Simulation summary

We ran transition-state theory on optB88-vdW//r²SCAN+rVV10 on the reaction HfCp(NMe2)3 → C11H22HfN3* + H* (by C-H scission; HfCp(NMe2)3 = (cyclopentadienyl)tris(dimethylamido)hafnium) at a full inhibitor layer of 1,2,4-triazole (bound by triazole → C2H3N3*; 2.7 per nm²) on pristine W(110) (lateral cell area 1.48 nm², under 10 Pa of gas) (remark: not checked against measurements; a product has no bond to the surface, and might desorb; assumes that the H is carried off; with estimated vibrations) and found that its lg(r_net / s⁻¹) per site, competing pathways excluded, T = 150 °C is -1.1, its lg(r_net / s⁻¹) per site, competing pathways excluded, T = 250 °C is -2.0 and its lg(r_net / s⁻¹) per site, competing pathways excluded, T = 350 °C is -2.8.

We ran transition-state theory on r²SCAN+rVV10 on the reaction RuCp2 → C10H9Ru* + H* (by C-H scission, on the surface's metal atoms; RuCp2 = bis(cyclopentadienyl)ruthenium) on clean TiN(100) (lateral cell area 1.16 nm², under 10 Pa of gas) (remark: this method missed its lab check on sticking probabilities; a structure isn't fully relaxed; assumes that the H is carried off) and found that its lg(r_net / s⁻¹) per site, competing pathways excluded, T = 150 °C is -7.5, its lg(r_net / s⁻¹) per site, competing pathways excluded, T = 250 °C is -6.0, its lg(r_net / s⁻¹) per site, competing pathways excluded, T = 350 °C is -4.9 and its lg(r_net / s⁻¹) per site, competing pathways excluded, T = 450 °C is -4.2.

When the reaction O-H* + AlCl3 → O-AlCl2* + HCl on methylated a-SiO2 slab modeling SiOCH, bearing 2.8 Si-CH3 groups and 1.4 OH groups per nm² (lateral cell area 1.45 nm², under 10 Pa of gas) is calculated with transition-state theory on ωB97M-V//r²SCAN+rVV10 (remark: r2SCAN+rVV10 missed its lab check on sticking probabilities; a lower path may exist; one patch of a glass that a learned potential made; the slab may have a lower form), the lg(r_net / s⁻¹) per site, competing pathways excluded, T = 150 °C is 3.4, the lg(r_net / s⁻¹) per site, competing pathways excluded, T = 250 °C is 4.2, the lg(r_net / s⁻¹) per site, competing pathways excluded, T = 350 °C is 4.1 and the lg(r_net / s⁻¹) per site, competing pathways excluded, T = 450 °C is 3.8.

When the reaction HfCp(NMe2)3 → C11H22HfN3* + H* (by C-H scission; HfCp(NMe2)3 = (cyclopentadienyl)tris(dimethylamido)hafnium) at a full inhibitor layer of (dimethylamino)trimethylsilane (bound by SiMe3(NMe2) → SiC5H14N* + ½ H2; 1.9 per nm²), less one molecule per cell, on pristine Ru(0001) (lateral cell area 1.57 nm², under 10 Pa of gas) is calculated with transition-state theory on rev-vdW-DF2//r²SCAN+rVV10 (remark: not checked against measurements; assumes that the H is carried off; with estimated vibrations), the lg(r_net / s⁻¹) per site, competing pathways excluded, T = 150 °C is 4.1, the lg(r_net / s⁻¹) per site, competing pathways excluded, T = 250 °C is 4.1 and the lg(r_net / s⁻¹) per site, competing pathways excluded, T = 350 °C is 3.9.

When the reaction N-H* + SiH(NMe2)3 → N-SiH(NMe2)2* + HNMe2 (SiH(NMe2)3 = tris(dimethylamino)silane) on amorphous Si3N4 film surface with NH2 and NH site densities of 4.3 and 4.3 nm⁻², respectively (lateral cell area 1.16 nm², under 10 Pa of gas) is calculated with transition-state theory on rev-vdW-DF2//r²SCAN+rVV10 (remark: this method missed its lab check on sticking probabilities; its edge-sharing tetrahedra may be unusually reactive; one patch of a glass that a learned potential made; the adsorbed and transition states count from slightly different forms of the surface; the slab has a lower form), the lg(r_net / s⁻¹) per site, competing pathways excluded, T = 150 °C is -8.6, the lg(r_net / s⁻¹) per site, competing pathways excluded, T = 250 °C is -7.5, the lg(r_net / s⁻¹) per site, competing pathways excluded, T = 350 °C is -6.7 and the lg(r_net / s⁻¹) per site, competing pathways excluded, T = 450 °C is -6.1.

When the reaction MoF5* + H2 → MoHF4* + HF on amorphous Ta2O5 with 4.7 OH per nm², carrying the product of O-H* + MoF6 → O-MoF5* + HF (1.27 nm² cell, gas at 10 Pa) is calculated with transition-state theory on rev-vdW-DF2//r²SCAN+rVV10 (remark: not checked against measurements; a lower path may exist; one patch of a glass that a learned potential made; the precursor's own reaction is doubtful; the slab has a lower form), the lg(r_net / s⁻¹) per site, competing pathways excluded, T = 150 °C is -14.8, the lg(r_net / s⁻¹) per site, competing pathways excluded, T = 250 °C is -11.6, the lg(r_net / s⁻¹) per site, competing pathways excluded, T = 350 °C is -9.4 and the lg(r_net / s⁻¹) per site, competing pathways excluded, T = 450 °C is -7.8.

When the reaction [C4H9S]* + MoO2Cl2 → Cl* + [C4H9S]MoO2Cl at a full inhibitor layer of butanethiol (bound by BuSH + OH* → C4H9S* + H2O; 3.0 per nm²), less one molecule per cell, on hydroxylated m-ZrO2(-111) surface (4.5 bridging OH/nm²) (lateral cell area 1.33 nm², under 10 Pa of gas) is calculated with transition-state theory on optB88-vdW//r²SCAN+rVV10 (remark: not checked against measurements; no saddle was found; the adsorbed product is only the whole precursor, with a bridging ligand; the products lie above the transition state; with estimated vibrations), the lg(r_net / s⁻¹) per site, competing pathways excluded, T = 250 °C is -2.1, the lg(r_net / s⁻¹) per site, competing pathways excluded, T = 400 °C is 2.8 and the lg(r_net / s⁻¹) per site, competing pathways excluded, T = 550 °C is 3.9.

When the reaction Ru(tmm)(CO)3 → Ru(tmm)(CO)2* + CO (Ru(tmm)(CO)3 = tricarbonyl(trimethylenemethane)ruthenium) at a full inhibitor layer of bis(dimethylamino)dimethylsilane (bound by SiMe2(NMe2)2 + H* → SiC4H12N* + C2H7N; 2.0 per nm²) on amorphous TiO2 with 4.1 OH/nm² (lateral cell area 1.46 nm², under 10 Pa of gas) is calculated with transition-state theory on HSE06-D3(BJ)//r²SCAN+rVV10 (remark: not checked against measurements; one patch of a glass that a learned potential made; with estimated vibrations), the lg(r_net / s⁻¹) per site, competing pathways excluded, T = 150 °C is -18.2, the lg(r_net / s⁻¹) per site, competing pathways excluded, T = 250 °C is -14.9 and the lg(r_net / s⁻¹) per site, competing pathways excluded, T = 350 °C is -12.6.

When the reaction OH* + aniline → NHPh* + H2O on dimerized Si(100)-(2×1) slab bearing one OH per dimer along one side of the row and one H per dimer along the other (lateral cell area 1.18 nm², under 10 Pa of gas) is calculated with transition-state theory on r²SCAN+rVV10 (remark: this method missed its lab check on sticking probabilities; with estimated vibrations), the lg(r_net / s⁻¹) per site, competing pathways excluded, T = 150 °C is -11.4, the lg(r_net / s⁻¹) per site, competing pathways excluded, T = 250 °C is -9.6, the lg(r_net / s⁻¹) per site, competing pathways excluded, T = 350 °C is -8.3 and the lg(r_net / s⁻¹) per site, competing pathways excluded, T = 450 °C is -7.3.

When the reaction Hacac → C5H7O2* + H* (by C-H scission; Hacac = acetylacetone (enol)) on pristine Co(0001) (lateral cell area 0.84 nm², under 10 Pa of gas) is calculated with transition-state theory on r²SCAN+rVV10 (remark: this method missed its lab check on sticking probabilities; assumes that the H is carried off), the lg(r_net / s⁻¹) per site, competing pathways excluded, T = 150 °C is 4.4, the lg(r_net / s⁻¹) per site, competing pathways excluded, T = 250 °C is 4.4, the lg(r_net / s⁻¹) per site, competing pathways excluded, T = 350 °C is 4.3 and the lg(r_net / s⁻¹) per site, competing pathways excluded, T = 450 °C is 3.9.

We ran transition-state theory on HSE06-D3(BJ)//r²SCAN+rVV10 on the reaction AsH3 → AsH2* + H* on Si0.5Ge0.5(100)(2×1) at 1 ML Cl coverage (one Cl on each dimer atom) (lateral cell area 1.22 nm², under 10 Pa of gas) (remark: r2SCAN+rVV10 missed its lab check on sticking probabilities; one random arrangement of the alloy; the product can fall back, so it assumes a further step that takes 1 s; with estimated vibrations) and found that its lg(r_net / s⁻¹) per site, competing pathways excluded, T = 150 °C is -15.2, its lg(r_net / s⁻¹) per site, competing pathways excluded, T = 250 °C is -13.8, its lg(r_net / s⁻¹) per site, competing pathways excluded, T = 350 °C is -13.6 and its lg(r_net / s⁻¹) per site, competing pathways excluded, T = 450 °C is -13.5.

When the reaction RuO4 → RuO3* + O* at a full inhibitor layer of pyrrole (bound by pyrrole → C4H4N* + ½ H2; 4.0 per nm²) on bare Cu(111) (1.48 nm² cell, gas at 10 Pa) is calculated with transition-state theory on optB88-vdW//r²SCAN+rVV10 (remark: not checked against measurements; its electronic state is in doubt; the inhibitors move aside, over an unknown barrier; the product can fall back, so it assumes a further step that takes 1 s; with estimated vibrations), the lg(r_net / s⁻¹) per site, competing pathways excluded, T = 150 °C is -7.7, the lg(r_net / s⁻¹) per site, competing pathways excluded, T = 250 °C is -6.1 and the lg(r_net / s⁻¹) per site, competing pathways excluded, T = 350 °C is -5.0.

We ran transition-state theory on optB88-vdW//r²SCAN+rVV10 on the reaction [C2H3O2]* + Ru(tmm)(CO)3 → [C2H3O2]Ru(tmm)(CO)2* + CO (Ru(tmm)(CO)3 = tricarbonyl(trimethylenemethane)ruthenium) at a full inhibitor layer of acetic acid (bound by AcOH + OH* → C2H3O2* + H2O; 3.8 per nm²), less one molecule per cell, on disordered RuO2 on Ru(0001) with an OH density of 3.8 nm⁻² (ruthenium native-oxide model) (lateral cell area 1.57 nm², under 10 Pa of gas) (remark: not checked against measurements; an unconfirmed saddle; its electronic state is in doubt; one patch of a glass that a learned potential made; the reference layer relaxed to a lower form; with estimated vibrations) and found that its lg(r_net / s⁻¹) per site, competing pathways excluded, T = 150 °C is -16.3, its lg(r_net / s⁻¹) per site, competing pathways excluded, T = 250 °C is -13.4 and its lg(r_net / s⁻¹) per site, competing pathways excluded, T = 350 °C is -11.5.

We ran transition-state theory on r²SCAN+rVV10 on the reaction Ru(EtCp)2 → C14H17Ru* + H* (by C-H scission; Ru(EtCp)2 = bis(ethylcyclopentadienyl)ruthenium) at a full inhibitor layer of aniline (bound by aniline → C6H6N* + ½ H2; 2.6 per nm²) on pristine Mo(110) (lateral cell area 1.54 nm², under 10 Pa of gas) (remark: not checked against measurements; a product has no bond to the surface, and might desorb; an unconfirmed saddle; assumes that the H is carried off; other bonds change too; with estimated vibrations) and found that its lg(r_net / s⁻¹) per site, competing pathways excluded, T = 150 °C is -19.7, its lg(r_net / s⁻¹) per site, competing pathways excluded, T = 250 °C is -16.3 and its lg(r_net / s⁻¹) per site, competing pathways excluded, T = 350 °C is -13.9.

When the reaction N-H* + SiCl4 → N-SiCl3* + HCl on amorphous Si2N2O with 1.7 NH2, 3.4 OH and 3.4 NH per nm² (1.18 nm² cell, gas at 10 Pa) is calculated with transition-state theory on HSE06-D3(BJ)//r²SCAN+rVV10 (remark: r2SCAN+rVV10 missed its lab check on sticking probabilities; its edge-sharing tetrahedra may be unusually reactive; one patch of a glass that a learned potential made; the adsorbed by-product has given its proton to another atom; the slab has a lower form), the lg(r_net / s⁻¹) per site, competing pathways excluded, T = 150 °C is -1.1, the lg(r_net / s⁻¹) per site, competing pathways excluded, T = 250 °C is -1.1, the lg(r_net / s⁻¹) per site, competing pathways excluded, T = 350 °C is -1.0 and the lg(r_net / s⁻¹) per site, competing pathways excluded, T = 450 °C is -1.0.

When the reaction O-H* + Hf(MeCp)2Me2 → O-Hf(MeCp)Me2* + MeCpH (Hf(MeCp)2Me2 = dimethylbis(methylcyclopentadienyl)hafnium) on amorphous HfO2 with 6.7 OH/nm² (lateral cell area 1.19 nm², under 10 Pa of gas) is calculated with transition-state theory on HSE06-D3(BJ)//r²SCAN+rVV10 (remark: r2SCAN+rVV10 missed its lab check on sticking probabilities; a lower path may exist; crowded by its periodic images; one patch of a glass that a learned potential made; with estimated vibrations), the lg(r_net / s⁻¹) per site, competing pathways excluded, T = 150 °C is -6.0, the lg(r_net / s⁻¹) per site, competing pathways excluded, T = 250 °C is -2.6, the lg(r_net / s⁻¹) per site, competing pathways excluded, T = 350 °C is -1.5 and the lg(r_net / s⁻¹) per site, competing pathways excluded, T = 450 °C is -1.6.

When the reaction [C4H9S]* + Ru(EtCp)2 → EtCp* + [C4H9S]Ru(EtCp) (Ru(EtCp)2 = bis(ethylcyclopentadienyl)ruthenium) at a full inhibitor layer of butanethiol (bound by BuSH + OH* → C4H9S* + H2O; 5.6 per nm²), less one molecule per cell, on Cu2O(100) with bridging OH at an areal density of 5.6/nm², standing in for copper's native oxide (lateral cell area 1.43 nm², under 10 Pa of gas) is calculated with transition-state theory on HSE06-D3(BJ)//r²SCAN+rVV10 (remark: not checked against measurements; a structure isn't fully relaxed; a surface atom is drawn up, over an unknown barrier; from a constrained structure, not a true saddle; the final products' energy is unknown; with estimated vibrations), the lg(r_net / s⁻¹) per site, competing pathways excluded, T = 150 °C is -53.4, the lg(r_net / s⁻¹) per site, competing pathways excluded, T = 250 °C is -43.3 and the lg(r_net / s⁻¹) per site, competing pathways excluded, T = 350 °C is -36.3.

When the reaction Mo(CO)6 → Mo(CO)5* + CO at a full inhibitor layer of benzotriazole (bound by benzotriazole + OH* → C6H4N3* + H2O; 3.6 per nm²), less one molecule per cell, on amorphous Al2O3 with 7.2 OH/nm² (lateral cell area 1.11 nm², under 10 Pa of gas) is calculated with transition-state theory on rev-vdW-DF2//r²SCAN+rVV10 (remark: not checked against measurements; one patch of a glass that a learned potential made; the slab has a lower form; with estimated vibrations), the lg(r_net / s⁻¹) per site, competing pathways excluded, T = 150 °C is -13.1, the lg(r_net / s⁻¹) per site, competing pathways excluded, T = 250 °C is -10.7 and the lg(r_net / s⁻¹) per site, competing pathways excluded, T = 350 °C is -9.1.